Calculated properties

Task: estimate the AM05 result for cubic Co3Pt [Pm-3m].
Answer: elastic Debye temperature 437.2 K